DFT results

According to optB86b-vdW, rock-salt lanthanum monosulfide [Fm-3m] (remark: the same as its TO mode, since it is a metal in this method) has a longitudinal-optical (LO) phonon frequency at the Brillouin zone center of 265 cm⁻¹.

According to HSEsol, NaNO2 (sodium nitrite) [Imm2] (remark: the highest of several in any direction) has a longitudinal-optical (LO) phonon frequency at the Brillouin zone center of 1501 cm⁻¹.

At the HSE06+D3 level, WOCl4 (tungsten(VI) oxytetrachloride) [I4] (remark: D3 may have made this false; the highest of several in any direction) shows a longitudinal-optical (LO) phonon frequency at the Brillouin zone center of 961 cm⁻¹.

According to HSEsol, ilmenite-type nickel(II) titanate (remark: the highest of several in any direction) has a longitudinal-optical (LO) phonon frequency at the Brillouin zone center of 804 cm⁻¹.

At the HSEsol level, SbSeI (antimony selenoiodide) [Pnma] (remark: the highest of several in any direction) shows a longitudinal-optical (LO) phonon frequency at the Brillouin zone center of 231 cm⁻¹.

At the HSE06 level, spinel ZFO (remark: the highest of several) shows a longitudinal-optical (LO) phonon frequency at the Brillouin zone center of 644 cm⁻¹.

According to r2SCAN+D4, cubic perovskite potassium magnesium trifluoride (remark: the highest of several) has a longitudinal-optical (LO) phonon frequency at the Brillouin zone center of 572 cm⁻¹.

At the r2SCANh level, kyawthuite (BiSbO4) [C2/c] (remark: the highest of several in any direction) shows a longitudinal-optical (LO) phonon frequency at the Brillouin zone center of 775 cm⁻¹.

At the r2SCAN+D3 level, K4Nb6O17 (tetrapotassium hexaniobate) [Pna21] (remark: the highest of several in any direction) shows a longitudinal-optical (LO) phonon frequency at the Brillouin zone center of 945 cm⁻¹.

According to r2SCAN0, chalcopyrite cadmium silicon phosphide (remark: the highest of several in any direction) has a longitudinal-optical (LO) phonon frequency at the Brillouin zone center of 527 cm⁻¹.

According to HSEsol, NiWO4 [P2/c] (remark: the highest of several in any direction) has a longitudinal-optical (LO) phonon frequency at the Brillouin zone center of 932 cm⁻¹.

According to r2SCAN+U, gadolinium orthoferrite (GdFeO3) (remark: the highest of several in any direction; with HSE06's ε∞) has a longitudinal-optical (LO) phonon frequency at the Brillouin zone center of 651 cm⁻¹.

At the HSEsol level, wulfenite (PbMoO4) [I41/a] (remark: the highest of several in any direction) shows a longitudinal-optical (LO) phonon frequency at the Brillouin zone center of 931 cm⁻¹.

According to HSE06+D3, orthorhombic palladium diselenide (remark: the highest of several in any direction) has a longitudinal-optical (LO) phonon frequency at the Brillouin zone center of 273 cm⁻¹.

According to r2SCAN+rVV10, 1T-zirconium diselenide [P-3m1] (remark: the highest of several in any direction) has a longitudinal-optical (LO) phonon frequency at the Brillouin zone center of 264 cm⁻¹.

In experiments on CdSe (P63mc), the zone-centre LO phonon is 210 cm⁻¹ (hexagonal, 298 K). According to B3LYP, cadmoselite (cadmium selenide) (remark: the highest of several in any direction) has a longitudinal-optical (LO) phonon frequency at the Brillouin zone center of 196 cm⁻¹.

Experiment gives CoO (Fm-3m) a zone-centre LO phonon of 520 cm⁻¹ (rock-salt, neutron scattering). At the rVV10 level, rock-salt cobalt monoxide [Fm-3m] (remark: the mean of the levels into which its lower symmetry splits it; the same as its TO mode, since it is a metal in this method) shows a longitudinal-optical (LO) phonon frequency at the Brillouin zone center of 344 cm⁻¹.

According to r2SCAN, tetragonal bismuth chloride oxide (remark: the highest of several in any direction) has a longitudinal-optical (LO) phonon frequency at the Brillouin zone center of 538 cm⁻¹.

According to LDA, 2H-tin(IV) sulfide (remark: the highest of several in any direction) has a longitudinal-optical (LO) phonon frequency at the Brillouin zone center of 351 cm⁻¹.

At the r2SCAN level, delafossite cuprous ferrite (remark: the highest of several in any direction; with HSE06's ε∞) shows a longitudinal-optical (LO) phonon frequency at the Brillouin zone center of 706 cm⁻¹.

Measurements on YbTe (Fm-3m) find a zone-centre LO phonon of 145 cm⁻¹ (IR). According to r2SCAN+D4, B1 ytterbium monotelluride (remark: the same as its TO mode, since it is a metal in this method) has a longitudinal-optical (LO) phonon frequency at the Brillouin zone center of 120 cm⁻¹.

Experimentally, GaN (P63mc) has a zone-centre LO phonon of 730 cm⁻¹. According to PBEsol, wurtzite GaN [P63mc] (remark: the highest of several in any direction) has a longitudinal-optical (LO) phonon frequency at the Brillouin zone center of 717 cm⁻¹.

According to r2SCAN+D4, scheelite-type barium molybdate [I41/a] (remark: the highest of several in any direction) has a longitudinal-optical (LO) phonon frequency at the Brillouin zone center of 915 cm⁻¹.

According to r2SCAN+D3, cubic perovskite rubidium cobalt fluoride (remark: the highest of several; with PBEsol+U's ε∞) has a longitudinal-optical (LO) phonon frequency at the Brillouin zone center of 475 cm⁻¹.

According to revPBE, zircon-type neodymium vanadate (remark: the highest of several in any direction) has a longitudinal-optical (LO) phonon frequency at the Brillouin zone center of 901 cm⁻¹.

At the HSEsol level, FeSb2O4 [P42/mbc] (remark: the highest of several in any direction) shows a longitudinal-optical (LO) phonon frequency at the Brillouin zone center of 741 cm⁻¹.

According to r2SCAN, antimonselite (antimony triselenide) (remark: the highest of several in any direction) has a longitudinal-optical (LO) phonon frequency at the Brillouin zone center of 234 cm⁻¹.

In experiments on CdO (Fm-3m), the zone-centre LO phonon is 65.5 meV. According to revPBE+D3, B1 cadmium(II) oxide (remark: the same as its TO mode, since it is a metal in this method) has a longitudinal-optical (LO) phonon frequency at the Brillouin zone center of 254 cm⁻¹.

At the RPBE level, FePS3 (iron phosphorus trisulfide) [C2/m] (remark: the highest of several in any direction) shows a longitudinal-optical (LO) phonon frequency at the Brillouin zone center of 560 cm⁻¹.

At the BLYP level, perovskite potassium copper trifluoride [I4/mcm] (remark: the highest of several in any direction) shows a longitudinal-optical (LO) phonon frequency at the Brillouin zone center of 475 cm⁻¹.

According to revPBE+D3, scheelite-type calcium molybdate [I41/a] (remark: the highest of several in any direction) has a longitudinal-optical (LO) phonon frequency at the Brillouin zone center of 892 cm⁻¹.

According to PBE+D3, monazite-type lanthanum vanadate (remark: the highest of several in any direction) has a longitudinal-optical (LO) phonon frequency at the Brillouin zone center of 917 cm⁻¹.